Simulation summary

ωB97M-V//ωB97X-D3(BJ) gives the gas-phase electron-impact dissociative ionization e + MoO2S → MoOS⁺ + O + 2e (remark: not checked against measurements) a thermodynamic threshold (T = 0 K) of 13.95 eV.
scalar-relativistic CCSD(T) predicts that an isolated N⁰–Sc⁰ atom pair (lowest electronic state found, head-on collision, by centre-of-mass energy) (remark: not checked against measurements) has a closest-approach distance at 1 eV of 1.282 Å, a closest-approach distance at 3 eV of 1.224 Å, a closest-approach distance at 10 eV of 1.096 Å, a closest-approach distance at 100 eV of 0.731 Å, a closest-approach distance at 1000 eV of 0.3416 Å and a closest-approach distance at 3000 eV of 0.209 Å.
r2SCAN+rVV10 gives the etch step (*Si)2SiBr2 + HBr(g) → (*Si)SiBr3 + *SiH (HBr breaking the Si-Si back bond; once the site has reacted with 1 HBr) on Si(100)-(2×1):H with one H per dimer atom (1.18 nm² cell) a difference in outward supercell dipole between the transition state and the starting surface (TS minus surface) of -0.25 e Å, a charge q on the reacting Br at the TS geometry by Hirshfeld partitioning of -0.23 e, a charge q on the reacting H at the TS geometry by Hirshfeld partitioning of -0.06 e and a change in the slab's outward dipole per simulation cell from the unreacted surface to the products before desorption of -0.08 e Å.
PBE0-D3(BJ) gives gaseous GaH2(NCO) a permanent dipole moment of 2.93 D, an orbital energy of the HOMO of -8.28 eV, a calculated ε_LUMO − ε_HOMO of 6.35 eV, a zero-point correction of 70.4 kJ/mol, a S°(298 K) of 311 J/(mol K) and a harmonic wavenumber of the strongest infrared band of 2355 cm-1.